Simulation summary

thallium oxychloride, 2D form by WC → electron affinity 6.3 eV
Y4N2S2Se (C2/m), (010) surface, 5.7 Å film by HISS → electron affinity 2.8 eV
Al2O3 (P21/c), (010) surface, 6.0 Å film by HSE06 hybrid DFT → electron affinity 3.2 eV; vs experiment: Al2O3 (phase not stated): electron affinity = 1.35 eV
MgGaNO (Pca21), (100) slab, slab thickness = 11.2 Å by r2SCAN+SOC → electron affinity 3.1 eV
InAl2BAs4 (R3m), (11-20) slab, slab thickness = 9.8 Å by HSE12 → electron affinity 4.0 eV
YCuS2 (Pnma), (100) slab, slab thickness = 6.6 Å by DFT (PBEsol) → electron affinity 3.5 eV
ZnInAsTe (R3m), (11-20) slab, slab thickness = 8.6 Å by r2SCAN+rVV10 → electron affinity 3.9 eV
HgI2, sheet by r2SCAN meta-GGA → electron affinity 4.4 eV
Pb2CdSTe2 (P-3m1), (11-20) slab, slab thickness = 8.7 Å by HSE06 hybrid DFT → electron affinity 3.6 eV
Na3VBr6 (C2), (100) slab, slab thickness = 13.4 Å by r2SCAN meta-GGA → electron affinity 5.7 eV
ordered ZnS0.6Se0.4 (Imm2), (100) slab, slab thickness = 3.9 Å by N12 → electron affinity 2.9 eV
YFeF6 (Fm-3m), (001) slab, slab thickness = 8.2 Å by r2SCAN+rVV10 → electron affinity 6.0 eV
α-cristobalite silica, (001) slab, slab thickness = 12.3 Å by N12-SX → electron affinity 3.5 eV; vs experiment: SiO2 (amorphous): electron affinity = 0.9 eV (298 K)
Th2N2Se (P-3m1), (11-20) slab, slab thickness = 8.0 Å by HISS → electron affinity 1.9 eV
K2TlCl3 (Immm), (001) slab, slab thickness = 20.0 Å by r2SCAN+D3(BJ)-ATM → electron affinity 0.9 eV
CsNaPo (P4/nmm), (100) slab, slab thickness = 10.7 Å by DFT (PBEsol) → electron affinity 2.2 eV
ordered Cd0.2Zn0.8Se0.8Te0.2 (Imm2), (010) slab, slab thickness = 4.1 Å by EV93 → electron affinity 3.0 eV
MgCd3Zn2S6, (10-10) film, about 12 Å thick ({11-20} on the underlying hexagonal axes), with Se for the outermost S by TM → electron affinity 3.9 eV
Hf2CN4 (P-3m1), (10-11) surface, 11.3 Å film by DFT (PBEsol) → electron affinity 2.9 eV
CdAl4As4Se (R3m), (11-20) surface, 6.1 Å film by N12-SX → electron affinity 4.6 eV
PbMn2Cl6 (P-31m), (11-20) slab, slab thickness = 9.7 Å by DFT (PBEsol) → electron affinity 4.3 eV
LiAuS2 (C2/m), (100) slab, slab thickness = 10.1 Å by DFT (PBEsol) → electron affinity 5.4 eV
Sc2S2Te (Immm), (010) slab, slab thickness = 5.1 Å by EV93 → electron affinity 3.4 eV
magnesium acetylide, (110) thin film, approximately 14 Å thick by DFT-LDA → electron affinity 4.4 eV